Computed values

α-cristobalite SiO2(101) surface with 4.9 single silanol groups per nm², gain peak (mostly the antisymmetric C-H stretch of CH3 bonded to N) in the infrared difference spectrum (after less before, reacting groups only, field normal to the surface, 20 cm-1 line width) of the step O-HfCl3* + Me2NNH2 → O-HfCl2(NHNMe2)* + HCl (earlier: HfCl4 binds at O-H and loses Cl as HCl), cell covering 1.6 square nanometres; r2SCAN+rVV10 (remark: such values missed their lab check in r2SCAN+rVV10; the product may have lower forms); harmonic frequency: 3152 cm⁻¹